First-principles data

ScPdAs (space group Pnma) | r2SCAN meta-GGA | ΔEf: -1.2 eV/atom
Mg2CoGa3 (space group Cmcm) | r2SCAN meta-GGA | ΔEf: -0.2 eV/atom
CeRhSb (space group Pnma) | r2SCAN meta-GGA | ΔEf: -1.1 eV/atom
Ta3MnFe2 (space group Cmmm) | r2SCAN meta-GGA | ΔEf: -0.1 eV/atom
HfTi2As (space group Cmcm) | r2SCAN meta-GGA | ΔEf: -0.8 eV/atom
PbMnOsO6 (space group P-31c) | r2SCAN+U | ΔEf: -1.5 eV/atom
Ba3CaBi6Se13 (space group P21/m) | r2SCAN+rVV10 | ΔEf: -1.2 eV/atom
V4W3Fe (space group P4/mmm) | r2SCAN meta-GGA | ΔEf: -0.1 eV/atom
Ba4PtTi3O12 (space group P3m1) | r2SCAN meta-GGA | ΔEf: -3.0 eV/atom
K2Mo2O5(C2O4)2·2H2O (space group P21/c) | r2SCAN+U+rVV10 | ΔEf: -1.6 eV/atom
Y3PdCu3 (space group Imm2) | r2SCAN meta-GGA | ΔEf: -0.4 eV/atom
C14H6N4O7 (space group P21) | r2SCAN+rVV10 | ΔEf: 0.0 eV/atom